{"compound": "TaW", "space_group": "P2/m", "system": "+1% uniaxial strain along [100]", "method": "EAM (force field)", "strain energy E_s [meV atom⁻¹]": 1.578, "longitudinal stress in uniaxial tension (+) or compression (−) [GPa]": 2.982}
{"compound": "ZrSn2PtSe8", "space_group": "C2/m", "system": "+1.5% shear strain between [001] and [010]", "method": "r2SCAN meta-GGA", "strain energy E_s [meV atom⁻¹]": 0.295, "shear stress τ [GPa]": 0.238}
{"compound": "tetragonal ZrO₂", "space_group": "#137", "system": "+3.38% shear strain between [110] and [001]", "method": "PET-OMat-S (machine-learned potential)", "strain energy E_s [meV atom⁻¹]": 0.776, "shear stress τ [GPa]": 0.623}
{"compound": "monoclinic In₄TeSeS₂", "space_group": "#6", "system": "-2.25% biaxial strain in the (001) plane, other dimensions held", "method": "GGA-PBEsol", "strain energy E_s [meV atom⁻¹]": 5.989, "mean in-plane normal stress in the tension-positive convention [GPa]": -1.722}